Within r²SCAN with hybrid band edges, an a-Ba0.9Ti0.1O1.1/GaN gate stack (remark: a learned potential made the glass) is found to have a valence-edge offset (barrier for holes from GaN into Ba0.9Ti0.1O1.1) of -0.055 eV. largely disordered RuSc on amorphous HfSiO4 with 7 O/nm² between them was studied in r²SCAN with HSE06 band edges (remark: a learned potential made the glass; doubtful), where its hole injection barrier equals 4.795 eV. Within r²SCAN+rVV10 with HSE06 band edges, a TiSi2 (010) (Fddd) contact on PbClF (001) (remark: this method failed a lab check: a barrier's change between two metals on one substrate) is found to have a hole injection barrier of 3.84 eV. Within r²SCAN with hybrid band edges, amorphous Zn0.6Sc0.4O1.2 on GaN (remark: a learned potential made the glass) is found to have a valence-edge offset (barrier for holes from GaN into Zn0.6Sc0.4O1.2) of 0.769 eV. Within r²SCAN with HSE06 band edges, a-ZrO2 covered by crystalline Mo3NbN4, interfacial oxygen 2 nm⁻² (remark: a learned potential made the glass; doubtful) is found to have a hole injection barrier of 3.864 eV. Within r²SCAN with HSE06 band edges, a-ZrO2 covered by crystalline Ta3AlC4 (remark: a learned potential made the glass; doubtful) is found to have a hole injection barrier of 4.098 eV. Within r²SCAN with HSE06 band edges, a β-Si3N4/Si (111) gate stack (remark: this method missed its lab check) is found to have a valence-edge offset (barrier for holes from Si into β-Si3N4) of 1.39 eV and an IPE threshold of 4.56 eV. Experiment gives the interface of Si with Si3N4 (amorphous) a valence band offset of 1.7 eV (in size, film, both layers hydrogenated amorphous, approximate, XPS). an a-Tb2O3/Ge (100) gate stack was studied in r²SCAN with hybrid band edges (remark: a learned potential made the glass; this method failed its lab check; 4f levels left out), where its valence-edge offset (barrier for holes from Ge into Tb2O3) equals 2.32 eV and its IPE threshold equals 3.04 eV. Within r²SCAN with HSE06 band edges, Ta3W on amorphous SiO2 (remark: a learned potential made the glass; doubtful) is found to have a hole injection barrier of 5.087 eV. Within r²SCAN with HSE06 band edges, Pt3Co on amorphous SiO2 (remark: a learned potential made the glass; doubtful) is found to have a hole injection barrier of 4.158 eV. Within r²SCAN with HSE06 band edges, a-HfO2 covered by crystalline W3TaN4, interfacial oxygen 4.5 nm⁻² (remark: a learned potential made the glass; doubtful) is found to have a hole injection barrier of 3.39 eV. an a-LaLuO3/Si (100) gate stack was studied in r²SCAN with dielectric-dependent hybrid r²SCAN band edges (remark: a learned potential made the glass; this method failed its lab check), where its valence-edge offset (barrier for holes from Si into LaLuO3) equals 2.40 eV and its IPE threshold equals 3.07 eV. Measurements on the interface of Si with LaLuO3 (amorphous) find a valence band offset of 2.1 eV (Si's edge is the higher, film, internal photoemission and photoconductivity).